First-principles data

* otherwise H-covered 4H-SiC(0001), reaction CH3Cl(g) → CH3* + Cl* (dissociative adsorption) at two neighbouring top atoms (bare Si and bare Si), 0.98 nm² cell: r2SCAN+rVV10 C-Si internuclear distance across the new bond in the optimized product structure 1.87 Å, Cl-Si internuclear distance across the new bond in the optimized product structure 2.08 Å